Sn<sub>4</sub>AgNiSr<sub>2</sub> (space group No. 38) was studied in r2SCAN meta-GGA, where its minimum nickel–tin bond distance d<sub>min</sub> equals 2.53 Å, its minimum silver–tin bond distance d<sub>min</sub> equals 2.69 Å, its minimum strontium–tin bond distance d<sub>min</sub> equals 3.44 Å and its minimum strontium–silver bond distance d<sub>min</sub> equals 3.47 Å.

Within r2SCAN meta-GGA, IrRu<sub>3</sub>Y<sub>2</sub>Ge<sub>4</sub> (space group No. 115) is found to have an elastic constant C<sub>11</sub> of 250 GPa, an elastic constant C<sub>12</sub> of 112 GPa, an elastic constant C<sub>13</sub> of 99.9 GPa, an elastic constant C<sub>33</sub> of 237 GPa, an elastic constant C<sub>44</sub> of 66.1 GPa and an elastic constant C<sub>66</sub> of 100 GPa.

C14H11EuN2O11 (space group P-1) was studied in r²SCAN+rVV10, where its Bader partial charge averaged over N sites equals -1.31 e, its Bader partial charge averaged over H sites equals 0.45 e, its Bader partial charge averaged over Eu sites equals 2.22 e, its Bader partial charge averaged over C sites equals 0.66 e and its Bader partial charge averaged over O sites equals -1.26 e.

Within r2SCAN meta-GGA, SrPdGa2Si (space group Imm2) is found to have a maximum ρλ over the transport axes of 18.6 ×10⁻¹⁶ Ω m².

Within r2SCAN meta-GGA, monoclinic CoGe (space group C2/m) is found to have a maximum ρλ over the transport axes of 33.9 ×10⁻¹⁶ Ω m².

PuO<sub>2</sub>H<sub>2</sub>Br (space group No. 11) was studied in r2SCAN meta-GGA, where its b-axis hole effective mass equals 36 m₀.

Within r2SCAN meta-GGA, Ti3NbAu2C2 (space group P3m1) (remark: metallic, and in good metals electrons carry most of the heat) is found to have a Pugh ratio (K/G) of 2.64, a longitudinal sound velocity v<sub>L</sub> of 5.28 km/s, a transverse sound velocity of 2.65 km/s, an average acoustic velocity of 2.97 km/s, a θ<sub>D</sub> of 366 K and a minimum lattice thermal conductivity of 1.0 W/m·K.

AgNi<sub>3</sub>Sr<sub>2</sub>As<sub>4</sub> (space group No. 115) was studied in r2SCAN meta-GGA, where its Ni 3d PDOS per atom integrated over occupied states equals 8.9, its occupied Ni 3d band center relative to the Fermi level equals -1.80 eV, its Ag 4d PDOS per atom integrated over occupied states equals 9.8, its occupied Ag 4d band center relative to the Fermi level equals -5.30 eV, its As 4s PDOS per atom integrated over occupied states equals 1.7 and its occupied As 4s band center relative to the Fermi level equals -11.31 eV.

PtRhNiNb (space group No. 119) was studied in r2SCAN meta-GGA, where its abs. cross section per particle volume (small sphere in water, 400–700 nm) equals 7.0 μm²/μm³ and its abs. cross section per particle volume (small sphere in water, 700–1350 nm) equals 4.2 μm²/μm³.

AlZnAu<sub>4</sub> (space group No. 15) was studied in r2SCAN meta-GGA, where its interband imaginary permittivity ε″ at 0.5 eV equals 91, its interband imaginary permittivity ε″ at 0.75 eV equals 69, its interband imaginary permittivity ε″ at 1 eV equals 50, its interband imaginary permittivity ε″ at 1.25 eV equals 36, its interband imaginary permittivity ε″ at 1.5 eV equals 29 and its interband imaginary permittivity ε″ at 2 eV equals 20.

Within r²SCAN+rVV10, ordered Rb<sub>0.5</sub>Li<sub>0.5</sub>BeCl<sub>3</sub> (space group No. 148) is found to have a theoretical bandgap of 6.32 eV.

Within r²SCAN+rVV10 shifted to the HSE06 gap, C4H8CdO6 (space group P21/c) is found to have a refractive index for 589 nm light polarised at an angle of 57° to the a-axis of 1.57, an index of refraction along b at a wavelength of 589 nm of 1.64 and a n(589 nm) at 21° from c of 1.70.